Computed values

Within r2SCAN, tetragonal lanthanum nickel iridium germanide (La2Ni3IrGe4) (P4mm, #99) is found to have a mean atomic volume of 17.6 Å^3/atom. orthorhombic potassium scandium chloride (K2ScCl5) (Pnma, #62) was studied in r2SCAN+rVV10, where its electric field gradient Vzz at Sc equals -1.18 ×10²¹ V/m², its electric field gradient asymmetry η at the scandium nucleus equals 0.56, its modulus of the scandium nuclear quadrupole coupling e²Qq/h equals 6.26 MHz and its highest ν_NQR(Sc) equals 1.30 MHz. hexagonal magnesium ruthenium phosphide (MgRu6P4) (P-6m2, #187) was studied in r2SCAN, where its reflectivity for light of wavelength 450 nm equals 45 %, its reflectivity for light of wavelength 550 nm equals 53 %, its reflectivity for light of wavelength 633 nm equals 54 % and its reflectivity for light of wavelength 650 nm equals 54 %. CoPdAs (P4/nmm) was studied in r2SCAN, where its number of electrons in occupied 3d states per Co atom equals 8.0, its centroid of the occupied Co 3d PDOS (EF = 0) equals -1.99 eV, its number of electrons in occupied 4d states per Pd atom equals 9.2, its centroid of the occupied Pd 4d PDOS (EF = 0) equals -3.32 eV, its number of electrons in occupied 4s states per As atom equals 1.6 and its centroid of the occupied As 4s PDOS (EF = 0) equals -12.65 eV. Within r2SCAN, K2UO4 (Pbam) is found to have an electron effective mass along the c axis of 5.8 m_0 and an a-axis electron effective mass of 50 m_0. monoclinic strontium gold scandium selenide (SrAuScSe3) (C2/m, #12) was studied in r2SCAN, where its shortest Au–Se bond length equals 2.56 Å, its shortest Sc–Se bond length equals 2.72 Å and its shortest Sr–Se bond length equals 3.04 Å. Within r2SCAN+rVV10, triclinic C10H8Cl2CuN2 (P-1, #2) is found to have a hole effective mass at 5° from [111] of 2.2 m_0 and a hole effective mass at 12° from [1−11] of 5.9 m_0. tetragonal Ni-Ir-Zn compound Ni6IrZn (P4/mmm, #123) was studied in r2SCAN, where its mean interband ε″ (800–2500 nm) equals 56.